At the a collision-limit estimate on CCSD(T)//PBE0-D3(BJ) with Lindemann falloff level, the gas-phase reaction N(CH3)3 → CH3N(CH2)CH3 + H (remark: not checked against measurements) shows a log10 of an upper bound on the rate constant in s⁻¹ (300 °C, in 100 Pa of N2) of -17.6.

At the r2SCAN ΔSCF on HSE06 geometries level, an O atom (bonded to 1 Zn at 2.06 Å and 3 Hf at 2.15 to 2.20 Å; 4.7 Å from the defect's centre; 2.6 Å into the amorphous HfO2 from the interface) at an O vacancy (charge +2; 5.8 Å into the amorphous HfO2 from the interface) in a stack of HfO2 on InGa3Zn2O8 (both amorphous) (remark: atoms' shifts narrowly missed their lab check; one small model of the interface) shows a core-level O 1s binding-energy shift (relative to the same atom without the defect) of 0.91 eV.

According to ωB97X-D3(BJ), gaseous FeI2⁺ (sextet, cation of: iron diiodide) (remark: a ground state's spin is unsure) has a harmonic wavenumber (mode 1 of 3 in ascending order) of 40 cm-1, a harmonic wavenumber (mode 2 of 3 in ascending order) of 235 cm-1 and a harmonic wavenumber (mode 3 of 3 in ascending order) of 401 cm-1.

At the HISS level, V_O–N complex near the a-Al2O3/a-InGaZnO4 interface (in the amorphous InGaZnO4, 6.4 Å away from interface 1) (remark: one site in one model; a metastable level in HSE06; the glass itself may hold the carrier; includes a wider rearrangement of the stack; its depth differs with its charge; the same calculation in HSE06 missed its lab check) shows a transition level above valence band of amorphous InGaZnO4 (+2/+1) of 3.29 eV and a transition level above valence band of amorphous InGaZnO4 (+1/0) of 3.41 eV.

According to r2SCAN+rVV10, a free-standing (-111) film of 5 cation layers cut from monoclinic (P21/c) Hf0.5Zr0.5O2 (Hf and Zr in alternate planes, with 1 HCl taken up on each face per 44 Å² cell) (remark: not checked against measurements) has a surface stress along the cell's 6.73 Å edge (positive if tensile) of 2.63 N/m, a surface stress perpendicular to the cell's 6.73 Å edge (positive if tensile) of 2.27 N/m and a magnitude of the shear surface stress along the cell's 6.73 Å edge of 0.53 N/m.

According to r2SCAN+rVV10, one molecule of NO on a pristine free-standing double layer of hexagonal SiO2 (in its physisorption well on the way in) has a net spin moment of 1 μB.

At the DFT-r2SCAN level, an Mo atom occupying an Ru site in amorphous Ru50Zr50 (sample mean, one value per site) (remark: not checked against measurements; a learned potential made the glass) shows a substitution energy (against bulk Mo and bulk Ru) of 1.33 eV.

According to r2SCAN+rVV10, Al-doped antipolar orthorhombic Pbca HfO2 with 6.25% Al on the cation sites and 1.56% charge-compensating O vacancies on the O sites (in-plane lattice fixed to the polar phase's (111) plane at +3% biaxial strain, most stable orientation of this phase, one Hf30Al2O63 special quasirandom structure) (remark: not checked against measurements) has a shortest edge of the pseudocubic cell of 5.055 Å, a middle edge of the pseudocubic cell of 5.073 Å and a longest edge of the pseudocubic cell of 5.267 Å.

According to r2SCAN+rVV10, normal Al-O bond near the interface of a-Al2O3 on a-In3GaZn2O8 (2.8 Å into the amorphous Al2O3 from interface 2, total charge 0, reaction: among the atoms of Al-O + HF, a step that breaks O-Al, Al-O, Al-O and O-H and forms Al-O, Al-O and O-H) (remark: one path at one site in one model; an end point may not be fully relaxed; not checked against measurements) has an energy of the initial state relative to the neutral site alone and HF in the gas of -0.43 eV and an energy of the final state relative to the neutral site alone and HF in the gas of -0.82 eV.

At the DFT-PBEsol level, Be-doped tetragonal (P42/nmc) Hf0.5Zr0.5O2 with Be on 3.12% of cation sites and compensating vacancies on 1.56% of O sites (in-plane lattice fixed to the polar phase's (001) plane at +2% biaxial strain, most stable orientation of this phase, one Zr16Hf15BeO63 special quasirandom structure) (remark: not checked against measurements; the tetragonal cell is distorted, and is tetragonal only on average) shows a mean optical permittivity of 4.98.

At the HSE06 ΔSCF on r2SCAN+rVV10 geometries level, a C atom (bonded to 2 H, C and Si) of gaseous (3-aminopropyl)triethoxysilane (APTES) (in the isolated-molecule limit) shows a core-level C 1s binding energy (from the vacuum level, calibrated to one measured line) of 289.51 eV and a core-level C 1s binding-energy shift (relative to C bonded to 4 H in gaseous CH4) of -1.33 eV.

At the r2SCAN+rVV10 level, WCl5 adsorbed on amorphous Al2O3 with 7.2 OH/nm² (A = 1.11 nm² per cell) (remark: includes a surface proton's move; one patch of a glass that a learned potential made; the adsorbed molecule has a nearly broken bond; the slab has a lower form) shows a shortest distance from the molecule's W to the surface's O of 1.79 Å, a shortest distance from the molecule's Cl to the surface's Al of 2.29 Å, a shortest distance from the molecule's Cl to the surface's H of 2.10 Å, an elongation of the molecule's most stretched W-Cl bond on adsorption of 24 % and a net Bader charge of the adsorbed molecule of -0.52 e.

According to r2SCAN+rVV10, Mg-doped tetragonal (P42/nmc) Hf0.5Zr0.5O2 with Mg on 3.12% of cation sites and compensating vacancies on 1.56% of O sites (no applied stress, one SQS realization with cell contents Zr16Hf15MgO63) has an effective coordination number of O of 3.4 and a mean bond length of O of 2.144 Å.

At the rev-vdW-DF2 level, adsorbed PF3 on silicon-terminated MoSi2(10-11) (hexagonal polymorph) (remark: this method missed its lab check) shows an adsorption energy (negative if bound) of -1.07 eV and a formation energy (against HF(g), PH3(g) and H2(g)) of -2.47 eV.

At the ωB97M-V//ωB97X-D3(BJ) level, the gas-phase dissociative ionization e⁻ + Mo(NtBu)(NH2) → Mo(NH2)⁺ + NtBu + 2 e⁻ (remark: not checked against measurements) shows a thermochemical threshold energy at 0 K of 11.30 eV.

According to ωB97M-V/SMD//B3LYP-D4, the second transition state in the aqueous cleavage of the B-O bond of B(OH)2-OSi(OH)3 (a cluster model of borosilicate glass) by F⁻ with NH4⁺ (3 further explicit waters, etchant at 1 mol/L, its parts already together, associative path; at this point: B-O breaks) has a B-O Wiberg bond order (bond to the leaving group) of 0.16, an intrinsic atomic orbital charge on the central B of 1.00 e and an intrinsic atomic orbital charge on the leaving O of -1.02 e.